First-principles data

PdPtTe2Se2 (#6), neutral Te on the Pd site, 24 atoms per supercell, pure elements as reference / MACE-MPA-0 (machine-learned potential) / formation energy 1.3 eV
ferroelectric orthorhombic HfO2, (100) facet, 7.9 Å thick film / revPBE (remark: doubtful: it includes the strain energy of another functional's geometry) / surface formation energy 1.0 J/m^2
HfTi2 (P-6m2), (11-20) surface, 7.0 Å film / PW91 / density of electronic states g(E) within roughly 0.2 eV on either side of the Fermi level 1.806 states/eV per atom
CdRh2La2 (#127), (100) facet, 3.8 Å thick film / DFT-PBEsol / calculated energy gap 0.0 eV